Calculated properties

We ran optB88-vdW on Y<sub>5</sub>GaGe<sub>3</sub> in Cm (remark: doubtful: it includes the strain energy of another functional's geometry) and found that its mixing energy relative to Y<sub>5</sub>Ga<sub>4</sub> and Y<sub>5</sub>Ge<sub>4</sub> in the C2/m structure is -16.47 meV per atom.